1. SrCuO2 (Cmcm): DFT (PBEsol) density of states within about 0.2 eV of the Fermi level 0.731 states/eV per atom, spin polarisation near the Fermi level -0.86 %, largest spin moment on one atom 0.086 μB
2. InBiCl6 (R-3): BEEF-vdW shear modulus (Hill average) 14.23 GPa, Young's modulus (Hill average) 35.45 GPa, elastic constant C11 38.92 GPa, elastic constant C12 9.17 GPa, elastic constant C13 17.91 GPa
3. Ag2LuMg (P4/mmm): hybrid DFT (HSE06) calculated band gap 0.00 eV
4. AgCoLa2 (P21/m): PET-OMat-S (machine-learned potential) (remark: doubtful: it relaxed to a cell whose proportions differ from the given one's by over 8%) volume 25.8 Å³/atom